{"compound": "non-crystalline InGaZnO4", "system": "O atom (bonded to 2 Ga and 1 Zn; to 1 In, 2 Ga and 1 Zn without the defect; 3.20 Å from the defect) at an O vacancy (charge 0; the missing O was bonded to 1 In, 1 Ga and 2 Zn; nearest metals Ga at 1.8 Å, In at 2.3 Å, Zn at 2.5 Å, Zn at 2.5 Å and Zn at 3.2 Å)", "method": "DFT-r2SCAN", "remark": "not checked against measurements; a learned potential made the glass; with the core hole its sign may differ", "initial-state O 1s binding-energy shift (relative to its element's mean in the defect-free film) [eV]": 0.12, "initial-state O 1s binding-energy shift (relative to the same atom without the defect) [eV]": -0.30}